Q: What does DFT-r2SCAN give for Zr(Ta) (next to 6 Nb, 6 Ta and 2 W) in ordered Ta₂.₅Nb₂.₅W in C2/m (substituted fraction x = 1/15)?
A: The unit cell dimension a is 9.867 Å, the unit-cell parameter b is 4.635 Å, the cell length c is 9.839 Å, the average of the 14 shortest interatomic distances from the doping site is 3.064 Å and the ΔV_atom/V_atom is 0.609 %.